DFT results

According to PET-OMat-S (machine-learned potential), Mn1 Sc2 Si2 Ti1 (space group P-4m2) has a formation energy of -0.68 eV per atom.
At the HSE06 hybrid DFT level, Cl substituting for S (Cl_S) (next to 1 Li) in Li2 S4 Th1 Tl2 (space group C2/m) (1 out of 16) (remark: doubtful: it includes the strain energy of another functional's geometry) shows a substitution energy of 0.65 eV.
At the SevenNet-l3i5+D3(BJ) (machine-learned potential) level, Br4 H4 O3 S1 Zr4 (space group R3m) shows a formation energy of -1.57 eV per atom.
According to PET-OMAD-S (machine-learned potential), AgIn2AsSe2 (space group I-4m2) has a formation energy of -0.30 eV per atom.
At the DFT-LDA level, a (010)-oriented surface of F6 Sr1 Zn2 (space group C2/m) (8.0-Å-thick slab) shows an electron affinity of 2.74 eV.
At the HSE06 hybrid DFT level, the (100) surface of TiRh5Zn2 (space group I4/mmm) (7.8 Å film) (remark: doubtful: it includes the strain energy of another functional's geometry) shows a surface energy of 2.20 J/m².
According to vdW-DF3-opt2, Ca2Pd3Ag (space group R-3m) has a density of states within about 0.4 eV of the Fermi level of 0.420 states/eV per atom.
At the vdW-DF-cx level, a (010)-oriented surface of Co1 Ni1 Ru1 (space group Pmm2) (12.5-Å-thick slab) shows a magnetic moment of 0.57 μB per atom.
At the DFT (PBEsol) level, Ba1 S1 Se1 Zn1 (space group P2/m) shows an electron effective mass of 0.32 electron masses.
According to DFT (PBEsol), neutral antisite Al on the Ga sublattice (Al_Ga) in Al3 Co3 Ga1 (space group R-3m) (28-site supercell) has a density of states within about 0.4 eV of the Fermi level of 0.535 states/eV per atom, a spin polarisation near the Fermi level of 8.25 %, a net spin moment of the cell of 2.602 μB and a largest spin moment on one atom of 0.236 μB.
According to r2SCAN meta-GGA, Ba4Zn2AgAl (space group Pmm2) (remark: doubtful: the cell and its end members may not have kept one structure) has an energy of mixing from Ba4Zn3Al and Ba4Ag3Al in the Pmm2 structure of 8.899 meV/atom.
According to PET-MAD-S 1.6 (machine-learned potential), a (11-20)-oriented surface of Ga1 In3 N4 (space group R-3m) (8.0-Å-thick slab) has a surface energy of 1.74 J/m².
At the HSE06 hybrid DFT level, a (100)-oriented surface of La1 Mn1 P2 Ru1 (space group I-4m2) (8.0-Å-thick slab) (remark: doubtful: it includes the strain energy of another functional's geometry) shows a surface energy of 0.70 J/m².
According to HSE06 hybrid DFT, a (10-10)-oriented surface of Fe1 Ge2 In3 Sc3 (space group P-62m) (12.2-Å-thick slab) has a work function of 3.31 eV.
According to HSE06 hybrid DFT, the (010) surface of Sc3InGaN5 (space group Imm2) (6.8 Å film) has a mean distance to the nearest neighbour of 2.182 Å, a distance between the film's outermost nuclei of 4.628 Å and a shortest distance between two atoms of 2.122 Å.
According to BEEF-vdW, a (11-20) film of FrLuSe2 (about 8 Å thick (on the ordered crystal's own axes), with Cs for the outermost Fr) has an ionization energy of 4.42 eV.